Calculated properties

Np2AmO6 (space group P-3m1)
functional: DFT (r2SCAN)
absolute value of the spin moment μS at the Np site (SOC included): 2.33 Bohr magnetons
absolute value of the spin moment μS at the Am site (SOC included): 4.95 Bohr magnetons
net spin moment μS from a spin-orbit calculation: 10.59 μB per formula unit

orthorhombic KLiPuSe3 (space group Cmcm, #63)
functional: r2SCAN+rVV10
absolute value of the spin moment μS at the Pu site (SOC included): 3.99 Bohr magnetons

cubic MnPuF6 (space group Fm-3m, #225)
functional: r2SCAN+U
absolute value of the spin moment μS at the Mn site (SOC included): 4.16 Bohr magnetons
absolute value of the spin moment μS at the Pu site (SOC included): 3.54 Bohr magnetons
net spin moment μS from a spin-orbit calculation: 8.85 μB per formula unit

Hg2InF8 (space group C2/m)
functional: r2SCAN+rVV10
absolute value of the spin moment μS at the Hg site (SOC included): 0.16 Bohr magnetons
net spin moment μS from a spin-orbit calculation: 0.93 μB per formula unit